DFT results

formula & system & functional & remark & core-level Hf 4f7/2 binding-energy shift (relative to the substrate's own line) [eV] \\
\hline
fluorinated monoclinic HfO2(-111), with 18.3 F per nm² & surface Hf atom (bonded to 4 F and 4 O; 2.3 Å below the adsorbate-free surface's top heavy atom) beside intact adsorbed HF, coverage 0.76 per nm² & PBEsol ΔSCF on r²SCAN+rVV10 geometries & its lab check passed, but had no case like this; the surface is metastable, as it has a lower form; a bond of the surface opens; less sure for a transition metal in a compound & 1.18 \\